DFT (PBEsol) gives ScGaO3 [Cm] an average distance from the Ga site to the atoms in its nearest-neighbour shell of 1.975 angstrom.
DFT (r2SCAN) gives Ga4AsN3 [Cm, #8] an average distance from the Ga site to the atoms in its nearest-neighbour shell of 2.048 angstrom.
DFT (PBEsol) predicts that Ga4Se3Te3 [Pm, #6] has an average distance from the Ga site to the atoms in its nearest-neighbour shell of 2.853 angstrom.